DFT results

With r2SCAN+rVV10, we obtain for AlSiSe (R-3m) a formation enthalpy of -0.57 eV/atom.
In the lab, BN (phase not stated) shows a formation enthalpy of -60.7 kcal/mol (powder, 298 K, combustion calorimetry). Calculations on BN (Fmm2, No. 42) with r2SCAN+rVV10 yield a formation enthalpy of -1.41 eV/atom.
Experimentally, BaS (Fm-3m) has a formation enthalpy of -460 kJ/mol (298 K). Calculations on B2 BaS with r2SCAN+rVV10 yield a formation enthalpy of -2.29 eV/atom.
With r2SCAN, we obtain for SrRhGe₃ (I4mm, No. 107) a formation enthalpy of -0.60 eV/atom.
Calculations on ZnMoN₂ (P6₃mc, No. 186) with r2SCAN yield a formation enthalpy of -0.43 eV/atom.
With r2SCAN+U, we obtain for LiVSi2O6 (C2/c) a formation enthalpy of -2.90 eV/atom.
Calculations on Mg₅TeSe₄ (P3m1, No. 156) with r2SCAN+rVV10 yield a formation enthalpy of -1.35 eV/atom.
Calculations on Cu₃AsO₄ (I4̄2m, No. 121) with r2SCAN yield a formation enthalpy of -0.72 eV/atom.
Calculations on pyrite-type NiAs₂ (Pa3̄, No. 205) with r2SCAN yield a formation enthalpy of -0.26 eV/atom.
Calculations on Ag₄ZrS₄ (I4̄2m, No. 121) with r2SCAN yield a formation enthalpy of -0.63 eV/atom.
With r2SCAN, we obtain for Ag₂BiO₃ (Pnn2, No. 34) a formation enthalpy of -0.64 eV/atom.
With r2SCAN+rVV10, we obtain for KAgBr3 (R-3c) a formation enthalpy of -1.00 eV/atom.